SbAs<sub>7</sub>S<sub>12</sub> (space group Pm, No. 6); PBE+D3(BJ); Sb–neighbour distance averaged over the 3 closest atoms 2.597 angstrom; As–neighbour distance averaged over the 3 closest atoms 2.396 angstrom